Calculated properties

- surface reaction CHCH₂NH₂_ads → CCH₂NH₂_ads + H_ads on CoSi₂(110), Co/Si termination: rev-vdW-DF2 (remark: a much lower path may exist) length of the breaking C-H bond in the transition state 1.59 angstrom, TS imaginary mode frequency with a frozen slab (absolute value) 666 cm⁻¹, Bader charge on the adsorbate in the transition state (net) -1.26 e, ZPE correction to the forward barrier -0.16 eV
- the reaction CH3CH2OH* → CH2CH2OH* + H* on Mo(110) precovered with 2.3 (EtCp) per nm², 1.75 nm² cell: rev-vdW-DF2 length of the breaking C-H bond in the transition state 1.53 angstrom, TS imaginary mode frequency with a frozen slab (absolute value) 1057 cm⁻¹, Bader charge on the adsorbate in the transition state (net) -0.42 e, ZPE correction to the forward barrier -0.15 eV
- reaction Sc(acac)3* → Sc(CH3C(O)CHC(CH2)O)(acac)2* + H* on Al/Sc-terminated Al3Sc(111) precovered with 15.3 Al per nm², 2.03 nm² cell, acac: acetylacetonate: rev-vdW-DF2 (remark: the surface itself rearranges; the layer rearranges into a higher form than its reference, and a lower one may exist) length of the breaking C-H bond in the transition state 1.52 angstrom, TS imaginary mode frequency with a frozen slab (absolute value) 1140 cm⁻¹, ZPE correction to the forward barrier -0.20 eV
- cleavage of hydrogen from surface-bound CH₃C, with CH₂C and H both staying adsorbed, on NiAl(100) terminated by aluminum: rev-vdW-DF2 length of the breaking C-H bond in the transition state 1.51 angstrom, TS imaginary mode frequency with a frozen slab (absolute value) 974 cm⁻¹, Bader charge on the adsorbate in the transition state (net) -1.88 e, ZPE correction to the forward barrier -0.15 eV
- reaction Ir(MeCp)(chd)* → Ir(cyclo[CH2CHCHCHCHCH])(MeCp)* + H* on Ir(211) precovered with 7.7 NH per nm², 1.82 nm² cell, chd: 1,3-cyclohexadiene: rev-vdW-DF2 (remark: the barrier may be far too high, as the path may not begin at the reactant's lowest pose; the barrier may be too low, as DFT didn't follow the whole path; DFT didn't follow the whole path) length of the breaking C-H bond in the transition state 1.68 angstrom, TS imaginary mode frequency with a frozen slab (absolute value) 546 cm⁻¹, Bader charge on the adsorbate in the transition state (net) -0.16 e, ZPE correction to the forward barrier -0.20 eV
- CH₃CH(CH₃)NCCH₂(ads) → CH₃C(CH₃)NCCH₂(ads) + H(ads) on NiSi(010) (Ni/Si termination, b < a < c): rev-vdW-DF2 length of the breaking C-H bond in the transition state 1.60 angstrom, TS imaginary mode frequency with a frozen slab (absolute value) 618 cm⁻¹, Bader charge on the adsorbate in the transition state (net) -1.56 e, ZPE correction to the forward barrier -0.16 eV
- reaction (Cp)* → cyclo[CCHCHCHCH]* + H* on Sc/Si-terminated ScSi(010) (axes c < a < b): rev-vdW-DF2 length of the breaking C-H bond in the transition state 1.59 angstrom, TS imaginary mode frequency with a frozen slab (absolute value) 1138 cm⁻¹, Bader charge on the adsorbate in the transition state (net) -1.31 e, ZPE correction to the forward barrier -0.19 eV
- reaction Ru(Me-amd)2(CO)2* → Ru(CH3NC(CH3)NCH2)(Me-amd)(CO)2* + H* on Al-terminated RuAl(100) precovered with 14.9 Al per nm², 1.61 nm² cell, Me-amd: N,N'-dimethylacetamidinate: rev-vdW-DF2 (remark: the surface itself rearranges; the layer is metastable) length of the breaking C-H bond in the transition state 1.94 angstrom, TS imaginary mode frequency with a frozen slab (absolute value) 561 cm⁻¹, Bader charge on the adsorbate in the transition state (net) -4.23 e, ZPE correction to the forward barrier -0.24 eV
- conversion of surface-bound cyclo[CH₂CH₂CHCHCH₂CHCHCH] to cyclo[CH₂CHCHCH₂CHCHCHCH] by O adatoms, with OH* as co-product, on Rh(100): rev-vdW-DF2 length of the breaking C-H bond in the transition state 1.37 angstrom, H-O bond length in the transition state (forming bond) 1.19 angstrom, TS imaginary mode frequency with a frozen slab (absolute value) 1289 cm⁻¹, Bader charge on the adsorbate in the transition state (net) -0.73 e, ZPE correction to the forward barrier -0.12 eV
- reaction (Cp)* → cyclo[CCHCHCHCH]* + H* on Al/Cu-terminated η2-CuAl(001) (axes b < c < a): rev-vdW-DF2 length of the breaking C-H bond in the transition state 1.66 angstrom, TS imaginary mode frequency with a frozen slab (absolute value) 1067 cm⁻¹, Bader charge on the adsorbate in the transition state (net) -1.29 e, ZPE correction to the forward barrier -0.20 eV
- surface reaction Pt(CH₂CHCH₂)₂* → Pt(CH₂CHCH₂)(CH₂CHCH)* + H* over PtSi(011), Si-terminated, axes b < a < c, with a preadsorbed Pt density of 17.7 per nm², A = 1.58 nm²: rev-vdW-DF2 (remark: DFT didn't follow the whole path) length of the breaking C-H bond in the transition state 1.54 angstrom, TS imaginary mode frequency with a frozen slab (absolute value) 752 cm⁻¹, Bader charge on the adsorbate in the transition state (net) 0.19 e, ZPE correction to the forward barrier -0.17 eV
- reaction Ni(acac)* → Ni(CH3C(O)CHC(CH2)O)* + H* on Si-terminated NiSi2(111), acac: acetylacetonate: rev-vdW-DF2 (remark: the barrier may be too low, as DFT didn't follow the whole path) length of the breaking C-H bond in the transition state 1.62 angstrom, ZPE correction to the forward barrier -0.13 eV
- reaction cyclo[CH₂CH₂CH₂CH₂CH₂CH₂CH₂CH₂]* → cyclo[CH₂CH₂CH₂CH₂CH₂CH₂CH₂CH]* + H* on Al/Cu-terminated θ-CuAl₂(101): rev-vdW-DF2 length of the breaking C-H bond in the transition state 1.76 angstrom, TS imaginary mode frequency with a frozen slab (absolute value) 817 cm⁻¹, Bader charge on the adsorbate in the transition state (net) -0.63 e, ZPE correction to the forward barrier -0.20 eV